Calculated properties

Compound, Case, Method, Remark, Al 2p core-level shift relative to the perfect crystal [eV]
AlN, "V_N-Mg_Al complex, charge 0, atom: Al with 3 N at 1.87 to 1.89 Å, 1.9 Å from the defect", PBEsol ΔSCF on r2SCAN geometries, "such values missed their lab check, which had only other elements", 0.22